Simulation summary

Task: estimate the PBEsol result for antifluorite SiSr<sub>2</sub>.
Answer: ν<sub>H</sub> 0.255, longitudinal wave speed c<sub>L</sub> in a polycrystal 4.198 km/s, isotropic aggregate V<sub>S</sub> 2.408 km/s and Θ<sub>D</sub> (elastic) 241.6 K

Task: estimate the PBEsol result for LiTl2AlCl6 (No. 225).
Answer: ν<sub>H</sub> 0.276, longitudinal wave speed c<sub>L</sub> in a polycrystal 3.314 km/s, isotropic aggregate V<sub>S</sub> 1.844 km/s and Θ<sub>D</sub> (elastic) 216.2 K

Q: What does optPBE-vdW give for AgNbNi<sub>4</sub> (F-43m)?
A: The ν<sub>H</sub> is 0.302, the longitudinal wave speed c<sub>L</sub> in a polycrystal is 5.665 km/s, the isotropic aggregate V<sub>S</sub> is 3.016 km/s and the Θ<sub>D</sub> (elastic) is 427.6 K.

Q: What does PBEsol give for Ag3PSe4 (P-43m)?
A: The ν<sub>H</sub> is 0.409, the longitudinal wave speed c<sub>L</sub> in a polycrystal is 3.560 km/s, the isotropic aggregate V<sub>S</sub> is 1.395 km/s and the Θ<sub>D</sub> (elastic) is 162.5 K.

Q: What does PBEsol give for GeTaV (P-62m)?
A: The ν<sub>H</sub> is 0.303, the longitudinal wave speed c<sub>L</sub> in a polycrystal is 5.350 km/s, the isotropic aggregate V<sub>S</sub> is 2.843 km/s and the Θ<sub>D</sub> (elastic) is 383.5 K.

Task: estimate the PBEsol result for AlAuHf (F-43m).
Answer: ν<sub>H</sub> 0.297, longitudinal wave speed c<sub>L</sub> in a polycrystal 4.452 km/s, isotropic aggregate V<sub>S</sub> 2.391 km/s and Θ<sub>D</sub> (elastic) 293.1 K

Task: estimate the PBEsol result for Fe<sub>2</sub>V (Immm) (remark: doubtful).
Answer: ν<sub>H</sub> 0.303, longitudinal wave speed c<sub>L</sub> in a polycrystal 6.572 km/s, isotropic aggregate V<sub>S</sub> 3.492 km/s and Θ<sub>D</sub> (elastic) 516.0 K

Task: estimate the PBEsol result for Ca<sub>2</sub>GaGe (Amm2).
Answer: ν<sub>H</sub> 0.200, longitudinal wave speed c<sub>L</sub> in a polycrystal 4.992 km/s, isotropic aggregate V<sub>S</sub> 3.056 km/s and Θ<sub>D</sub> (elastic) 344.9 K

Q: What does PBEsol give for NbTaV<sub>4</sub> (F-43m)?
A: The ν<sub>H</sub> is 0.423, the longitudinal wave speed c<sub>L</sub> in a polycrystal is 5.269 km/s, the isotropic aggregate V<sub>S</sub> is 1.922 km/s and the Θ<sub>D</sub> (elastic) is 265.5 K.

Q: What does r2SCAN give for Ca<sub>3</sub>GaO (Pm-3m)?
A: The ν<sub>H</sub> is 0.334.

Task: estimate the PBEsol result for Au3Ge (Pm-3m).
Answer: ν<sub>H</sub> 0.469, longitudinal wave speed c<sub>L</sub> in a polycrystal 3.060 km/s, isotropic aggregate V<sub>S</sub> 0.742 km/s and Θ<sub>D</sub> (elastic) 97.59 K

Task: estimate the PBEsol result for CHfN<sub>3</sub>Nb<sub>3</sub> (Pm-3m).
Answer: ν<sub>H</sub> 0.274, longitudinal wave speed c<sub>L</sub> in a polycrystal 7.460 km/s, isotropic aggregate V<sub>S</sub> 4.166 km/s and Θ<sub>D</sub> (elastic) 623.6 K

Q: What does LDA give for BaF<sub>6</sub>Zr (Fm-3m)?
A: The ν<sub>H</sub> is 0.358.

Task: estimate the SOGGA result for HfNi<sub>3</sub> (Pm-3m).
Answer: ν<sub>H</sub> 0.307, longitudinal wave speed c<sub>L</sub> in a polycrystal 5.222 km/s, isotropic aggregate V<sub>S</sub> 2.757 km/s and Θ<sub>D</sub> (elastic) 397.4 K

Q: What does r2SCAN give for NTi (Pm-3m)?
A: The ν<sub>H</sub> is 0.323, the longitudinal wave speed c<sub>L</sub> in a polycrystal is 8.755 km/s, the isotropic aggregate V<sub>S</sub> is 4.474 km/s and the Θ<sub>D</sub> (elastic) is 658.9 K.
Experiment gives NTi (B1, Fm-3m) a Debye temperature of 636 K (calorimetric, computed per mole of metal atoms only, low-temperature specific heat). Experiment gives NTi (Fm-3m) a Poisson's ratio of 0.22 (ceramic), a longitudinal speed of sound of 9.4 km/s (Brillouin scattering) and a transverse speed of sound of 5.72 km/s (Brillouin scattering).

Task: estimate the PBEsol result for CuMo<sub>3</sub> (Immm).
Answer: ν<sub>H</sub> 0.367, longitudinal wave speed c<sub>L</sub> in a polycrystal 5.780 km/s, isotropic aggregate V<sub>S</sub> 2.650 km/s and Θ<sub>D</sub> (elastic) 364.3 K